formula, symmetry, system, functional, remark, isotropic ²⁹Si hyperfine parameter A_iso [MHz], anisotropic ²⁹Si hyperfine constant b (A∥ = a + 2b) [MHz]
4H-SiC, P63mc, "Be on Si's site, 4H polytype, charge -1, spin 1/2, on the hexagonal site of Si, about Cs symmetry, nucleus: Si with 4 C at 1.85 to 1.90 Å, 1.85 Å from the atom with the most spin, mean of 2 alike", r2SCAN on HSE06 geometries, the isotropic part lacks core polarization, 25.7, 0.75
Si (silicon), -, "substitutional Sb complexed with substitutional Pt, charge 0, spin 1/2, about Cs symmetry, nucleus: Si with 1 Pt at 2.33 Å and 3 Si at 2.33 to 2.36 Å, 2.33 Å from the atom with the most spin", r2SCAN on HSE06 geometries, the isotropic part lacks core polarization, -113, -23.7